DFT results

| crystal | space group | functional | result |
|---|---|---|---|
| Hf2Ni2Bi | P4/mbm | r²SCAN | avg. Bader charge (Hf) 1.52 e; avg. Bader charge (Ni) -1.17 e; avg. Bader charge (Bi) -0.71 e |
| C16H12N4S2 | P-1, #2 | r2SCAN+rVV10 | avg. Bader charge (C) 0.17 e; avg. Bader charge (H) 0.22 e; avg. Bader charge (N) -1.32 e; avg. Bader charge (S) -0.02 e |
| BaSrFeO4 | Cmcm, #63 | r2SCAN+U | avg. Bader charge (Ba) 1.54 e; avg. Bader charge (Sr) 1.61 e; avg. Bader charge (Fe) 1.93 e; avg. Bader charge (O) -1.27 e |
| Sc4GeTe2S | P2/m, #10 | r²SCAN | avg. Bader charge (Sc) 1.59 e; avg. Bader charge (Ge) -2.03 e; avg. Bader charge (Te) -1.33 e; avg. Bader charge (S) -1.65 e |
| LiPt2CdH | P4/mmm, #123 | r²SCAN | avg. Bader charge (Li) 0.87 e; avg. Bader charge (Pt) -0.62 e; avg. Bader charge (Cd) 0.46 e; avg. Bader charge (H) -0.09 e |
| La2(CN2)NCl | Cmmm, #65 | r²SCAN | avg. Bader charge (La) 1.99 e; avg. Bader charge (C) 1.76 e; avg. Bader charge (N) -1.65 e; avg. Bader charge (Cl) -0.80 e |
| ThCr2Si2-type TlCo2S2 | - | r²SCAN | avg. Bader charge (Tl) 0.63 e; avg. Bader charge (Co) 0.66 e; avg. Bader charge (S) -0.98 e |
| MgNb4Ir5 | P4/mmm, #123 | r²SCAN | avg. Bader charge (Mg) 1.60 e; avg. Bader charge (Nb) 1.29 e; avg. Bader charge (Ir) -1.35 e |
| RuZn2Al | Immm, #71 | r²SCAN | avg. Bader charge (Ru) -1.75 e; avg. Bader charge (Zn) 0.00 e; avg. Bader charge (Al) 1.76 e |
| Ni3Zn2In | P4/mmm | r²SCAN | avg. Bader charge (Ni) -0.27 e; avg. Bader charge (Zn) 0.23 e; avg. Bader charge (In) 0.35 e |
| PaO2 (protactinium dioxide) | Fm-3m, #225 | r²SCAN | avg. Bader charge (Pa) 2.70 e; avg. Bader charge (O) -1.35 e |
| Ta4CN3 | Pm-3m | r²SCAN | avg. Bader charge (Ta) 1.97 e; avg. Bader charge (C) -2.12 e; avg. Bader charge (N) -1.92 e |
| YRh2Ga3 | Cmcm | r²SCAN | avg. Bader charge (Y) 1.71 e; avg. Bader charge (Rh) -0.98 e; avg. Bader charge (Ga) 0.08 e |
| MgGeO3 | Pmma | r²SCAN | avg. Bader charge (Mg) 1.77 e; avg. Bader charge (Ge) 2.45 e; avg. Bader charge (O) -1.41 e |
| RhCuSi | P4/nmm, #129 | r²SCAN | avg. Bader charge (Rh) -0.57 e; avg. Bader charge (Cu) -0.02 e; avg. Bader charge (Si) 0.59 e |
| La2TiPt4Ge3 | P-4m2, #115 | r²SCAN | avg. Bader charge (La) 1.61 e; avg. Bader charge (Ti) 1.38 e; avg. Bader charge (Pt) -1.28 e; avg. Bader charge (Ge) 0.18 e |
| La3SiTe2 | Immm, #71 | r2SCAN+rVV10 | avg. Bader charge (La) 1.55 e; avg. Bader charge (Si) -1.93 e; avg. Bader charge (Te) -1.36 e |
| ReH6Cl12 | P-1, #2 | r2SCAN+rVV10 | avg. Bader charge (Re) 2.13 e; avg. Bader charge (H) 0.36 e; avg. Bader charge (Cl) -0.36 e |
| C18H10Cl2N2 | P2_1/c, #14 | r2SCAN+rVV10 | avg. Bader charge (C) 0.09 e; avg. Bader charge (H) 0.16 e; avg. Bader charge (N) -1.34 e; avg. Bader charge (Cl) -0.25 e |
| MnTa2Te4 | C2/m, #12 | r²SCAN | avg. Bader charge (Mn) 0.97 e; avg. Bader charge (Ta) 1.10 e; avg. Bader charge (Te) -0.79 e |
| Ti3O5 (trititanium pentoxide) | C2/m, #12 | r2SCAN+U | avg. Bader charge (Ti) 2.15 e; avg. Bader charge (O) -1.29 e |
| Ca4NiCo3Si8O24 | P1 | r2SCAN+U | avg. Bader charge (Ca) 1.64 e; avg. Bader charge (Ni) 1.40 e; avg. Bader charge (Co) 1.46 e; avg. Bader charge (Si) 3.32 e; avg. Bader charge (O) -1.62 e |
| Mg5Ni2Ga12 | Cmmm, #65 | r²SCAN | avg. Bader charge (Mg) 1.57 e; avg. Bader charge (Ni) -0.54 e; avg. Bader charge (Ga) -0.56 e |
| K2SnP2O7 | P2_1/c, #14 | r²SCAN | avg. Bader charge (K) 0.88 e; avg. Bader charge (Sn) 1.47 e; avg. Bader charge (P) 3.85 e; avg. Bader charge (O) -1.56 e |
| Cs2BeZrSe4 | Fddd, #70 | r2SCAN+rVV10 | avg. Bader charge (Cs) 0.81 e; avg. Bader charge (Be) 1.61 e; avg. Bader charge (Zr) 1.88 e; avg. Bader charge (Se) -1.28 e |
| Th3Bi4 | I-43d | r2SCAN+rVV10 | avg. Bader charge (Th) 1.69 e; avg. Bader charge (Bi) -1.27 e |
| C12H9NO4 | P-1, #2 | r2SCAN+rVV10 | avg. Bader charge (C) 0.43 e; avg. Bader charge (H) 0.10 e; avg. Bader charge (O) -1.19 e; avg. Bader charge (N) -1.29 e |
| Pd5Cu2Si | Pbam, #55 | r²SCAN | avg. Bader charge (Pd) -0.31 e; avg. Bader charge (Cu) 0.28 e; avg. Bader charge (Si) 0.99 e |
| Ba4Pa3VO12 | Im-3m, #229 | r²SCAN | avg. Bader charge (Ba) 1.58 e; avg. Bader charge (Pa) 2.76 e; avg. Bader charge (V) 1.59 e; avg. Bader charge (O) -1.35 e |
| V13Rh3 | Amm2, #38 | r²SCAN | avg. Bader charge (V) 0.32 e; avg. Bader charge (Rh) -1.41 e |
| Y2CrTcSi2C | Cm, #8 | r²SCAN | avg. Bader charge (Y) 1.71 e; avg. Bader charge (Cr) 0.61 e; avg. Bader charge (Tc) -0.40 e; avg. Bader charge (Si) -0.99 e; avg. Bader charge (C) -1.65 e |
| Fe2Pd8Pt | C2/m, #12 | r²SCAN | avg. Bader charge (Fe) 0.83 e; avg. Bader charge (Pd) -0.17 e; avg. Bader charge (Pt) -0.27 e |